Simulation summary

## monoclinic GaAlAs2 [Cm, No. 8], P1 order
PBE+D3(BJ) results
theoretical electronic band gap: 0.83 eV